crystal; space group; system; method; result
CrMoB; P4/nbm; 2 + 2 superlattice; PBEsol; "average DOS within approximately ±0.4 eV of the Fermi level 0.756 states/eV per atom; shear modulus (VRH average) 167.0 GPa; aggregate Young's modulus Y (VRH) 423.6 GPa; ν_VRH 0.269; speed of sound (longitudinal, polycrystalline) 7.967 km s⁻¹; S-wave velocity of the polycrystalline material 4.482 km s⁻¹"
tetragonal TiNi2SiGe; No. 123; 2 + 2 superlattice; MACE-MPA-0 (machine-learned potential); bulk modulus B0 174 GPa